Simulation summary

the PdNiGeSi(100) surface (Pmn21, orthorhombic) (7.0 Å thick film) was studied in r2SCAN, where its DOS within ~0.2 eV of E_F equals 0.366 states/eV per atom.
the Hf2S(10-10) surface (P63/mmc, hexagonal) (11.7 Å thick film) was studied in PBE, where its DOS within ~0.2 eV of E_F equals 0.741 states/eV per atom.
the CoNiGeSi(010) surface (P21/m, monoclinic) (4.9 Å thick film) was studied in RPBE, where its DOS within ~0.2 eV of E_F equals 0.621 states/eV per atom.
The (010) surface of ZrTiSi2 (Pmn21) (6.7 Å film) was studied in PBEsol, where its DOS within ~0.2 eV of E_F equals 0.557 states/eV per atom.
SnSi2 (I4/mmm, tetragonal) was studied in vdW-DF-cx, where its DOS within ~0.2 eV of E_F equals 0.464 states/eV per atom and its average v_F equals 12.16 10⁵ m/s.
Within PBE+D3(BJ), orthorhombic As is found to have a DOS within ~0.2 eV of E_F of 0.077 states/eV per atom.
the PtNiGeSi(100) surface (Pmn21, orthorhombic) (3.5 Å thick film) was studied in LDA, where its DOS within ~0.2 eV of E_F equals 0.614 states/eV per atom.
the NiAs2(311) surface (Fm-3m, cubic) (8.8 Å thick film) was studied in PBE, where its DOS within ~0.2 eV of E_F equals 0.519 states/eV per atom.
the PdPb2(101) surface (I4/mcm, tetragonal) (8.9 Å thick film) was studied in r2SCAN, where its DOS within ~0.2 eV of E_F equals 0.518 states/eV per atom.
Within PBE, HfNbC2 (Pmmn, orthorhombic) is found to have a DOS within ~0.2 eV of E_F of 0.315 states/eV per atom.
The (100) surface of Co2NiSi6 (Immm) (5.7 Å film) was studied in PBE, where its DOS within ~0.2 eV of E_F equals 0.503 states/eV per atom.
Within PBEsol, the (010) surface of NiCu5 (C2/m) (15.1 Å film) is found to have a DOS within ~0.2 eV of E_F of 0.453 states/eV per atom.
the LuNi4P2(001) surface (P42/mnm, tetragonal) (5.3 Å thick film) was studied in PBE, where its DOS within ~0.2 eV of E_F equals 0.955 states/eV per atom.
Ga3In2Sb5 (R3m) was studied in PBEsol (remark: doubtful), where its DOS within ~0.2 eV of E_F equals 0.029 states/eV per atom.
Within LDA, the rock-salt ZrN(001) surface (Fm-3m, cubic) (4.6 Å thick film) is found to have a DOS within ~0.2 eV of E_F of 0.453 states/eV per atom.
A sheet of ReSSe (P-3m1) (3 layers) was studied in PBE+D3(BJ), where its DOS within ~0.2 eV of E_F equals 0.667 states/eV per atom.